First-principles data

crystal, space group, case, functional, remark, result
Rh5Cr, Cmmm, "(010) slab, 11.2 Å film", DFT-r2SCAN, -, mean distance to the nearest neighbour 2.618 Å; distance between the film's outermost nuclei 9.296 Å; shortest distance between two atoms 2.589 Å
Ba3Zn2Sn2, C2/m, "neutral Sn interstitial, 28-atom cell", DFT-r2SCAN, -, density of states within about 0.4 eV of the Fermi level 0.539 states/eV per atom
SnCdO3, R3c, -, GAM, -, hole mass (harmonic mean over directions) 2.406 m_e
Cs2TcBr4I2, I4/mmm, -, rev-vdW-DF2, -, density of states within about 0.2 eV of the Fermi level 1.431 states/eV per atom
GaBAl3N5, Cm, -, PET-OMat-S (machine-learned potential), -, volume 9.9 Å³/atom
CoPdNi4, P3m1, "(11-20) surface, 6.3 Å film", DFT-PBEsol, -, computed band gap 0.00 eV
RbSeO4F, P-1, -, DFT-PBEsol, -, volume 17.4 Å³/atom
ordered Mg0.4Zn0.6S0.6Te0.4, R3m, -, DFT-HSE06, -, computed widest gap near the Fermi level 1.559 eV; computed gap between filled and empty levels 1.559 eV
ordered Cs0.5K1.5CuP, Pm, "neutral missing Cs atom, 32-atom cell, from the pure elements", DFT-r2SCAN, -, formation energy 0.85 eV
Ti5TaC5, P-1, "neutral C vacancy (site 3 of 3), 33-atom cell", DFT-r2SCAN, -, mean outward shift of the defect site's first shell of neighbours 0.088 Å; largest shift of a host atom 0.101 Å
La2SbSe, -, "(11-20) film, about 9 Å thick ({110} on the underlying cubic axes), with Ce for the outermost La", DFT-PBEsol, -, work function 3.22 eV
GaZnSr, P63/mmc, -, DFT-PBEsol, doubtful: it relaxed to a cell whose proportions differ from the given one's by over 8%, bulk modulus 37 GPa